Calculated properties

When the gas-phase dissociative electron attachment e⁻ + Cu(acac)(NMe3) → Cu(acac)⁻ + NMe3 (acac: acetylacetonato) is calculated with ωB97M-V//ωB97X-D3(BJ) (remark: not checked against measurements), the thermochemical threshold energy at 0 K is 0.97 eV.
We ran CCSD(T)//ωB97X-D3(BJ) on the gas-phase dissociative ionization e⁻ + NbCl4(SMe) → NbCl4⁺ + SMe + 2 e⁻ (remark: not checked against measurements; some of this molecule's thresholds have a large triples correction) and found that its thermochemical threshold energy at 0 K is 9.90 eV.
When the gas-phase dissociative ionization e⁻ + Nb(iPr)Cl4 → Nb(iPr)Cl3 + Cl⁺ + 2 e⁻ is calculated with PBE0-D3(BJ)//ωB97X-D3(BJ) (remark: not checked against measurements), the thermochemical threshold energy at 0 K is 16.11 eV.
When the gas-phase ion-pair formation e⁻ + Pd(NH2)(hfac) → Pd(NH2)⁺ + hfac⁻ + e⁻ (hfac: hexafluoroacetylacetonato) is calculated with r2SCAN-D4//ωB97X-D3(BJ) (remark: not checked against measurements), the thermochemical threshold energy at 0 K is 7.27 eV.
We ran r2SCAN-D4//ωB97X-D3(BJ) on the gas-phase dissociative electron attachment e⁻ + SiCl3(hfac) → SiCl2(hfac)⁻ + Cl (hfac: hexafluoroacetylacetonato) (remark: not checked against measurements) and found that its thermochemical threshold energy at 0 K is 0.18 eV.
We ran PBE0-D3(BJ)//ωB97X-D3(BJ) on the gas-phase dissociative ionization e⁻ + SnMe3(SMe) → SnMe3 + SMe⁺ (rearranged) + 2 e⁻ (remark: not checked against measurements) and found that its thermochemical threshold energy at 0 K is 11.03 eV.
When the gas-phase dissociative electron attachment e⁻ + In(MeCp)Me → InMe + MeCp⁻ is calculated with CCSD(T)//ωB97X-D3(BJ) (remark: not checked against measurements), the thermochemical threshold energy at 0 K is -0.52 eV.
When the gas-phase dissociative ionization e⁻ + CoCp(C4H6) → Co(C4H6)⁺ + Cp + 2 e⁻ (ligand: butadiene) is calculated with B2GP-PLYP-D3(BJ)//ωB97X-D3(BJ) (remark: not checked against measurements), the thermochemical threshold energy at 0 K is 11.22 eV.